LDA predicts that a free-standing 2D crystal of 3R-WS2 (No. 160) (2 layers) has an electron effective mass m* of 0.31 mₑ.
r²SCAN+D3(BJ) gives a free-standing 2D crystal of monoclinic HfPtS4 (No. 10) (2 layers) (remark: doubtful: the cells may differ in a second way, such as a distortion that only some of them made, so their differences needn't come from the stated change) an electron effective mass m* of 0.42 mₑ.